DFT results

[DFT-PBEsol] InAlSe2 in Cm: Debye temperature Θ_D from the average sound velocity = 198.2 K
[DFT-PBEsol] Fe9Ge in C2/m, spins ferromagnetic: length of lattice vector a = 11.98 angstrom, lattice parameter b = 3.987 angstrom, length of lattice vector c = 4.892 angstrom, volumetric mass density = 8.492 g/cc, mean distance to the closest neighbouring atom = 2.422 angstrom, conventional unit-cell parameter β = 105.8 °; vs experimental value: Fe0.9Ge0.1 (α solid solution, Im-3m): density 7.97 g/cm³ (heat treated at 1000 C)
[LAK] hexagonal CaIn2 in P63/mmc: density of states within about 0.2 eV of the Fermi energy = 0.118 states/eV per atom
[PET-OMAD-S (machine-learned potential)] SrIn in P63/mmc: E_f = -0.29 eV atom⁻¹